Simulation summary

- S-adsorbed Al(100) (θ = 0.8 S/nm², initially adsorbate-free surface), lateral cell area of 1.27 nm²: RPBE//r2SCAN+rVV10 (remark: r2SCAN+rVV10 missed its lab check on level shifts) work function 4.29 eV, change in work function from the unmodified surface 0.05 eV
- Pd2Al3 (P-3m1), free-standing 2.06 nm thick (0001) film, 20 atomic layers, both faces Al-terminated and cut 1.02 Å above the next Pd layer: r2SCAN (remark: this method missed its lab check on elements' work functions) work function 4.36 eV
- H-adsorbed Rh(100) (θ = 27.9 H/nm², initially adsorbate-free surface), lateral cell area of 1.15 nm²: RPBE//r2SCAN+rVV10 (remark: r2SCAN+rVV10 missed its lab check on level shifts; r2SCAN+rVV10's magnetism here may be an artefact) work function 4.74 eV, change in work function from the unmodified surface -0.19 eV
- hafnium silicide HfSi2 (Cmcm), freestanding 2.43-nm-thick (010)-oriented thin film, 16-atomic-layer slab, Si-terminated on both sides, unrelaxed spacing of 2.10 Å to the subsurface Hf layer: PBEsol on rescaled r2SCAN geometries (remark: this method missed its lab check on elements' work functions) work function 5.27 eV
- S-adsorbed Nb(110) (θ = 1.1 S/nm², initially adsorbate-free surface), lateral cell area of 0.92 nm²: rev-vdW-DF2//r2SCAN+rVV10 (remark: r2SCAN+rVV10 missed its lab check on level shifts) work function 4.84 eV, change in work function from the unmodified surface 0.12 eV
- rearranged form of bare C54-TiSi2(001), after adsorbing 11.5 Br per nm², lateral cell area of 1.57 nm²: r2SCAN+rVV10 (remark: a rebuilt layer, which a real surface needn't reach) work function 5.27 eV, change in work function from the unmodified surface 0.77 eV
- tantalum arsenide TaAs (I41md), freestanding 0.59-nm-thick (001)-oriented thin film, 4 atomic planes, different top and bottom terminations (top: Ta), ordered array of 8.4 N adatoms per nm² on the upper surface: PBEsol on rescaled r2SCAN geometries (remark: this method missed its lab check on elements' work functions) work function (mean of the top and bottom faces) 5.81 eV
- palladium silicide Pd2Si (P-62m), unsupported nanowire of diameter 0.87 nm with its axis along [2-1-10], made, wire stoichiometry Pd18Si9, 27 atoms in the 1D unit cell: r2SCAN (remark: this method missed its lab check on elements' work functions; partly reconstructed from the ideal cut) work function 4.40 eV
- rhodium silicide RhSi (Pnma), freestanding 0.46-nm-thick (010)-oriented thin film, 3-atomic-layer-thick film: r2SCAN (remark: this method missed its lab check on elements' work functions; magnetic here, unlike the bulk, perhaps spuriously) work function 4.83 eV
- tantalum silicide TaSi2 (P6222), freestanding 1.31-nm-thick (0001)-oriented thin film, 6-atomic-layer-thick film: r2SCAN (remark: this method missed its lab check on elements' work functions) work function 4.18 eV
- O-adsorbed Ta(110) (θ = 9.8 O/nm², initially adsorbate-free surface), lateral cell area of 0.92 nm²: rev-vdW-DF2//r2SCAN+rVV10 (remark: r2SCAN+rVV10 missed its lab check on level shifts) work function 4.92 eV, change in work function from the unmodified surface -0.01 eV
- adlayer of NiCp on Al-terminated Ni2Al3(10-11), simulation cell of 1.93 nm² in the surface plane: rev-vdW-DF2 work function (3.6 per nm²) 3.79 eV, mean Bader charge per adsorbate (3.6 per nm²) -1.64 e, work function (4.7 per nm²) 4.11 eV, mean Bader charge per adsorbate (4.7 per nm²) -1.55 e
- (111) surface of CoSi2, terminated by a Si-Co-Si trilayer and initially bare, after adsorbing 3.6 N per square nanometre, lateral cell area of 1.10 nm²: RPBE//r2SCAN+rVV10 (remark: a rebuilt layer, which a real surface needn't reach; this coverage is unstable against its neighbours, or a lower structure was missed) work function 4.43 eV, change in work function from the unmodified surface -0.61 eV
- Al-Hf compound Al3Hf (I4/mmm), freestanding 1.17-nm-thick (112)-oriented thin film, D0₂₂ (tI8) structure, thickness 5 atomic layers: PBEsol on rescaled r2SCAN geometries (remark: this method missed its lab check on elements' work functions) work function 4.08 eV
- initially clean (100) surface of cubic TaN after 5.2 N per nm² were each replaced by 2 O, lateral cell area of 0.77 nm²: RPBE//r2SCAN+rVV10 (remark: a rebuilt layer, which a real surface needn't reach; the slab may be too thin; the starting surface has a lower form) work function 4.77 eV, change in work function from the unmodified surface 1.83 eV
- osmium silicide OsSi (Pm-3m), freestanding 0.76-nm-thick (111)-oriented thin film, atomic layers: 9, termination: Si on both faces: PBEsol on rescaled r2SCAN geometries (remark: this method missed its lab check on elements' work functions) work function 5.15 eV
- I-adsorbed Ir(100) (θ = 13.6 I/nm², initially adsorbate-free surface), lateral cell area of 1.18 nm²: rev-vdW-DF2//r2SCAN+rVV10 (remark: a rebuilt layer, which a real surface needn't reach; r2SCAN+rVV10 missed its lab check on level shifts) work function 5.75 eV, change in work function from the unmodified surface -0.06 eV
- initially bare ZrN(100), after adsorbing 4.8 I per nm², 0.84 nm² cell: r2SCAN+rVV10 work function 5.33 eV, change in work function from the unmodified surface 3.04 eV
- Ta2N (P-3m1), free-standing 1.02 nm diameter [0001] nanowire, 30 atoms per repeat, as Ta20N10: RPBE on rescaled r2SCAN geometries (remark: this method missed its lab check on elements' work functions) work function 3.77 eV
- N-adsorbed NiSi(010) (0.9 atoms/nm² on the bare surface, Pnma setting with b shortest), lateral cell area of 1.13 nm²: RPBE//r2SCAN+rVV10 (remark: a rebuilt layer, which a real surface needn't reach; the starting surface has a lower form) work function 4.67 eV, change in work function from the unmodified surface 0.12 eV
- PtAl2 (Fm-3m), free-standing 0.49 nm thick (100) film, 3 atomic layers, both faces Al-terminated: r2SCAN (remark: this method missed its lab check on elements' work functions; may not be converged in k-points) work function 4.33 eV
- Cu-Al compound CuAl2 (I4/mcm), freestanding 1.12-nm-thick (101)-oriented thin film, 18 atomic planes, both surfaces ending in Al 0.34 Å above the adjacent Cu plane as cut, ordered N overlayer adsorbed on the upper surface at a coverage of 4.3 atoms nm⁻²: RPBE on rescaled r2SCAN geometries (remark: this method missed its lab check on elements' work functions; partly reconstructed from the ideal cut) work function (mean of the top and bottom faces) 4.27 eV
- an adlayer of CN on Al-terminated D023-ZrAl3(110), 1.47 nm² cell: rev-vdW-DF2 (remark: the surface itself rearranges; at best metastable in rev-vdW-DF2; lies above a mixture of thinner and denser layers in rev-vdW-DF2) work function (5.4 per nm²) 4.74 eV
- molybdenum phosphide MoP (P-6m2), freestanding 0.65-nm-thick (11-20)-oriented thin film, 4 atomic planes, ordered array of 5.6 Cl adatoms per nm² on the upper surface: r2SCAN (remark: this method missed its lab check on elements' work functions; magnetic here, unlike the bulk, perhaps spuriously) work function (mean of the top and bottom faces) 4.78 eV
- Rh-Al compound RhAl (Pm-3m), freestanding 0.43-nm-thick (111)-oriented thin film, atomic layers: 5, termination: Al on both faces: RPBE on rescaled r2SCAN geometries (remark: this method missed its lab check on elements' work functions) work function 4.44 eV
- H-adsorbed Ru(10-10) (θ = 17.4 H/nm², initially adsorbate-free surface), lateral cell area of 0.92 nm²: r2SCAN+rVV10 (remark: r2SCAN+rVV10's magnetism here may be an artefact; this method missed its lab check on level shifts) work function 5.20 eV, change in work function from the unmodified surface 0.34 eV
- Pt2Al3 (P-3m1), free-standing 0.42 nm thick (01-12) film, 6 atomic layers: RPBE on rescaled r2SCAN geometries (remark: this method missed its lab check on elements' work functions) work function 4.47 eV
- Os2Al3 (I4/mmm), free-standing 1.32 nm thick (110) film, 6 atomic layers: RPBE on rescaled r2SCAN geometries (remark: this method missed its lab check on elements' work functions) work function 4.70 eV
- F-adsorbed Ag(100) (θ = 6.0 F/nm², initially adsorbate-free surface), lateral cell area of 1.33 nm²: RPBE//r2SCAN+rVV10 (remark: r2SCAN+rVV10 missed its lab check on level shifts) work function 5.71 eV, change in work function from the unmodified surface 1.66 eV
- hafnium nitride HfN (Fm-3m), freestanding 2.99-nm-thick (111)-oriented thin film, atomic layers: 23, termination: Hf on both faces: r2SCAN (remark: this method missed its lab check on elements' work functions) work function 4.61 eV
- Ti (P63/mmc), freestanding 0.46-nm-thick (0001)-oriented thin film, 2-atomic-layer-thick film: r2SCAN (remark: this method missed its lab check on elements' work functions; magnetic here, unlike the bulk, perhaps spuriously) work function 4.01 eV
- Ru2Al3 (I4/mmm), free-standing 1.31 nm thick (110) film, 6 atomic layers: r2SCAN (remark: this method missed its lab check on elements' work functions) work function 4.60 eV